Computed values

Task: estimate the r2SCAN result for SrAlGeH in P3m1 (temperature: 300, doping: 19).
Answer: transport effective mass at an electron density of 10¹⁹ cm⁻³ and 300 K 0.31 m_e, Fermi surface complexity factor at an electron concentration of 10¹⁹ cm⁻³ and 300 K 9.8, n-type PF_max (300 K, τ = 10 fs) 20.4 μW/(cm K²), peak thermoelectric power factor (PF) for electrons along the most favorable axis at 300 K with a constant relaxation time of 10 fs 27.9 μW/(cm K²), ratio of the maximum n-type power factor along the best axis to the worst-axis power factor at the same carrier concentration and 300 K 5.2 and transport effective mass at a hole density of 10¹⁹ cm⁻³ and 300 K 0.62 m_e

Q: What does r2SCAN with spin-orbit coupling give for the indium titanium tantalum oxide InTiTaO6 in P42nm, tetragonal (temperature: 300, doping: 19)?
A: The transport effective mass at an electron density of 10¹⁹ cm⁻³ and 300 K is 1.72 m_e, the n-type PF_max (300 K, τ = 10 fs) is 9.7 μW/(cm K²), the peak thermoelectric power factor (PF) for electrons along the most favorable axis at 300 K with a constant relaxation time of 10 fs is 12.3 μW/(cm K²), the transport effective mass at a hole density of 10¹⁹ cm⁻³ and 300 K is 1.90 m_e, the peak thermoelectric power factor (PF) for holes at 300 K with a constant relaxation time of 10 fs is 5.5 μW/(cm K²) and the maximum p-type power factor along the best axis at 300 K (τ = 10 fs) is 6.1 μW/(cm K²).